| Compound | Symmetry | Case | Functional | Volume [Å³ per atom] |
|---|---|---|---|---|
| GeSi₂O₆ | #5 | biaxial ε_∥ = -1.5%, (001) plane | CHGNet 0.3.0 (machine-learned potential) | 13.5 |
| Ag5CuSn2 | Pm | -1% uniaxial strain along [001] | MACE-MPA-0 (machine-learned potential) | 18.6 |